Computed values

[HSE] epsilon-Ag3Sn (Pmmn): DOS within ~0.2 eV of EF = 0.212 states/eV per atom
[HSE] Ba2Zn2SiPb (P-6m2): DOS within ~0.2 eV of EF = 0.237 states/eV per atom
[r²SCAN+SOC] Pt₅Sn₂ (P4/mmm): DOS within ~0.2 eV of EF = 0.229 states/eV per atom
[GGA-PBEsol] FeRh₂In (P4/mmm), P = 6 GPa: DOS within ~0.2 eV of EF = 0.839 states/eV per atom, Fermi velocity averaged over the Fermi surface = 2.287 10⁵ m/s, DOS spin polarization near EF = -72.18 %, largest atomic spin magnetic moment = 3.202 Bohr magnetons
[PBEsol+SOC] Co₇Al (Fm3̄m), under uniaxial strain of +0.75% in the [001] direction: DOS within ~0.2 eV of EF = 1.394 states/eV per atom, largest atomic spin magnetic moment = 1.579 Bohr magnetons, largest absolute orbital contribution to an atom's magnetic moment = 0.080 Bohr magnetons
[GGA-PBEsol] ScNi₄Cd (F4̄3m): DOS within ~0.2 eV of EF = 0.718 states/eV per atom, direction-averaged ωp = 3.721 eV, ⟨ρλ⟩ (orientational average) = 12.19 10⁻¹⁶ Ω m²
[r²SCAN+D3(BJ)-ATM] ScZrRhCu (F4̄3m), P = 12 GPa: DOS within ~0.2 eV of EF = 0.647 states/eV per atom, Fermi velocity averaged over the Fermi surface = 4.398 10⁵ m/s
[r²SCAN-L] NbPtAg₄ (F4̄3m): DOS within ~0.2 eV of EF = 0.755 states/eV per atom
[GGA-PBEsol] Nb2WMo (F-43m): DOS within ~0.2 eV of EF = 0.614 states/eV per atom, Fermi velocity averaged over the Fermi surface = 7.824 10⁵ m/s
[rVV10] 3R-NbS₂ (R3m), [112̄0], [0001] shear strain component = +3%: DOS within ~0.2 eV of EF = 0.994 states/eV per atom, Fermi velocity averaged over the Fermi surface = 2.073 10⁵ m/s, strain energy = 0.499 meV/atom, shear stress = 0.266 GPa
[MS1] Ir₃PtGe₄ (P4/mmm): DOS within ~0.2 eV of EF = 0.643 states/eV per atom
[r²SCAN] MgTaNi2 (P4/mmm): DOS within ~0.2 eV of EF = 0.502 states/eV per atom, Fermi velocity averaged over the Fermi surface = 4.329 10⁵ m/s, arithmetic mean of the Voigt and Reuss shear moduli = 55.86 GPa, aggregate Young's modulus Y (VRH) = 144.6 GPa, elastic tensor component C11 = 195.0 GPa, elastic tensor component C12 = 113.7 GPa
[r²SCAN] Ti₂Si (P4/nmm): DOS within ~0.2 eV of EF = 0.873 states/eV per atom, direction-averaged ωp = 3.693 eV, unscreened plasma energy in the basal plane = 4.078 eV, unscreened plasma frequency along c = 2.765 eV, ⟨ρλ⟩ (orientational average) = 11.82 10⁻¹⁶ Ω m², ρ0λ within the basal plane = 9.627 10⁻¹⁶ Ω m²
[HSE] YHfRuAg (P4mm): DOS within ~0.2 eV of EF = 0.524 states/eV per atom, Fermi velocity averaged over the Fermi surface = 4.623 10⁵ m/s
[GGA-PBEsol] Ag₂CuSbO₄ (P1), lattice fixed to that of Ag₂CuAsO₄: DOS within ~0.2 eV of EF = 0.258 states/eV per atom
[HSE] Ge₇C (Amm2), under biaxial strain of +1.6% in the (001) plane, other dimensions fixed: DOS within ~0.2 eV of EF = 0.067 states/eV per atom, strain energy = 6.071 meV/atom, mean biaxial stress (tension positive) = 2.889 GPa